Calculated properties

An In atom (neighbours O at 2.03, 2.06, 2.09 and 2.10 Å; nearest metal Zn at 2.94 Å; 3.07 Å from the defect) at interstitial H (charge +1; as a hydroxyl; nearest metals In at 2.6 Å, In at 2.7 Å, In at 3.0 Å, In at 3.1 Å and In at 3.1 Å) in a-InZnO (In:Zn = 2:1) was studied in HSE06 on r2SCAN geometries (remark: such values missed their lab check, which had only other elements; a learned potential made the glass; includes a lasting rearrangement of the glass), where its ¹¹⁵In NQCC (C_Q) equals 234 MHz and its electric field gradient asymmetry parameter equals 0.89.